Calculated properties

CoGa3 (space group No. 136) was studied in r2SCAN meta-GGA, where its rms displacement of Co along c at 298 K equals 0.072 Å, its 298 K rms displacement ⟨u_⊥c²⟩^(1/2) of cobalt atoms equals 0.064 Å, its rms displacement of Ga along c at 298 K equals 0.122 Å and its 298 K rms displacement ⟨u_⊥c²⟩^(1/2) of gallium atoms equals 0.107 Å.